With r²SCAN+rVV10, we obtain for YPtAuCd in F-43m an average volume per atom of 19.7 A^3/atom. Calculations on the (010) surface of TmB12C2 in Imma with r2SCAN meta-GGA yield a WF of 3.77 eV.